[harmonic transition-state theory on optB88-vdW//rev-vdW-DF2] the reaction Rh(EtCp)(chd)* → Rh(chd)* + (EtCp)* on Rh(100), chd: 1,3-cyclohexadiene (remark: the same calculation in rev-vdW-DF2 missed its lab check on barriers; the path may rise further; only an estimate, as no saddle converged): log10 of the forward rate constant in s⁻¹ at 200 °C = 10.5, log10 of the forward rate constant in s⁻¹ at 300 °C = 10.8, log10 of the forward rate constant in s⁻¹ at 400 °C = 11.1, log₁₀(k_−1/s⁻¹), reverse step, per site with θ = 1 for each reacting adsorbate, T = 300 °C = -13.5, log10 of the reactive sticking coefficient at 300 °C = 0.0
[harmonic transition-state theory on RPBE//rev-vdW-DF2] the reaction Hf(cyclo[CCHCHCHCH])(NH)* → Hf(cyclo[CCHCHCHCH])* + NH* on Hf/N-terminated HfN(100): log10 of the forward rate constant in s⁻¹ at 200 °C = -12.4, log10 of the forward rate constant in s⁻¹ at 300 °C = -8.1, log10 of the forward rate constant in s⁻¹ at 400 °C = -5.1, log₁₀(k_−1/s⁻¹), reverse step, per site with θ = 1 for each reacting adsorbate, T = 300 °C = 7.4
[harmonic transition-state theory on RPBE//rev-vdW-DF2] surface reaction CH3CCC(CH3)O_ads → CH3CCCCH3_ads + O_ads on CoSi2(110), Co/Si termination (remark: the saddle has no imaginary mode on a rigid slab): log10 of the forward rate constant in s⁻¹ at 200 °C = 0.9, log10 of the forward rate constant in s⁻¹ at 300 °C = 2.8, log10 of the forward rate constant in s⁻¹ at 400 °C = 4.2, log₁₀(k_−1/s⁻¹), reverse step, per site with θ = 1 for each reacting adsorbate, T = 300 °C = -4.7, log10 of the reactive sticking coefficient at 300 °C = -2.2
[harmonic transition-state theory on optB88-vdW//rev-vdW-DF2] reaction Al(CH3CH(CH2)CH3)I2* → Al(CH3CH(CH2)CH3)I* + I* on Al/Cu-terminated η2-CuAl(001) (axes b < c < a) (remark: the same calculation in rev-vdW-DF2 missed its lab check on barriers; no saddle was found on the path): log10 of the forward rate constant in s⁻¹ at 200 °C = 9.7, log10 of the forward rate constant in s⁻¹ at 300 °C = 10.5, log10 of the forward rate constant in s⁻¹ at 400 °C = 11.1, log₁₀(k_−1/s⁻¹), reverse step, per site with θ = 1 for each reacting adsorbate, T = 300 °C = 11.8, log10 of the reactive sticking coefficient at 300 °C = 0.0